Computed values

| Formula | Space group | Case | Functional | Remark | Result |
|---|---|---|---|---|---|
| OH-terminated α-cristobalite SiO2(101) bearing 4.9 single Si–OH groups per square nanometer | - | N atom (in CuH3N2; bonded to 2 H and N; donating an H bond to O) of the adsorbed product of the step O-Cu(hfac)* + N2H4 → O-Cu(NHNH2)* + Hhfac (earlier: Cu(hfac)2 binds at O-H and loses hfac as Hhfac), coverage = 0.61/nm2 | PBEsol ΔSCF on r2SCAN+rVV10 geometries | its lab check passed, but had no case like this; the product may have lower forms | N 1s core ionization energy (relative to the vacuum level of the surface with no adsorbate, calibrated using one experimental peak) 406.26 eV |
| TiRu | Pm-3m, No. 221 | Na incorporated on the Ru sublattice | r2SCAN meta-GGA | - | Bader charge on Na 0.68 e; μ(Na) 0 μB; relaxation volume ΔV_rel 5.1 Å^3; closest Na-Ti contact 2.69 Å; closest Na-Ru contact 3.07 Å |